formula	space group	method	result
monoclinic ferric niobate	P2/c	r2SCAN+U	density 5.38 g/cm3; energy relative to the most stable decomposition products -19 meV per atom
FHOV	Pmn21	r²SCAN	computed Eg (direct) 2.02 eV